DFT results

compound; space group; case; theory; ionisation energy [eV]
AgAlCl4 (silver tetrachloroaluminate); C2/m; 2D sheet, thickness of 2 layers; PBE+D3; 6.46
wurtzite MgTe; P63mc; (11-20) surface, 11.5 Å film; HSE06@PBE; 6.32